DFT results

Within r²SCAN, CaO$_{2}$ [Cmce, #64] is found to have a G of 47 GPa and a Young's modulus of 122 GPa.
antiperovskite Na$_{3}$OBr was studied in r2SCAN+rVV10, where its ρ equals 2.98 g cm⁻³, its energy above the convex hull of competing phases equals -7 meV atom⁻¹ and its cohesive energy (E$_{coh}$) equals 3.12 eV per atom.